DFT results

With transition-state theory on optB88-vdW//r2SCAN+rVV10 (no better than guessing on published processes), we obtain for the initial uptake of (cyclopentadienyl)tris(dimethylamido)hafnium after the inhibitor methanethiol (100 Pa; a full layer wherever it stays) on pristine Cu(111) compared to a-HfO<sub>2</sub> with a surface OH density of 6.7 per nm² (precursor at 10 Pa) (remark: r2SCAN+rVV10 missed its lab check on sticking probabilities; first steps on ideal surfaces, not a film's selectivity; one patch of a glass that a learned potential made; the limits are for a further step that takes 1 s or no time; this approach missed its lab check on selectivity; uptake on HfO2 may be too low) a lower limit of log10 of the uptake rate on Cu(111) over that on HfO2 (150 °C) of -16.0 and a upper limit of log10 of the uptake rate on Cu(111) over that on HfO2 (150 °C) of -3.9.